Computed values

trigonal FeNiCuGe2(10-11) surface (space group #156); r2SCAN; surface energy γ 1.32 J m-2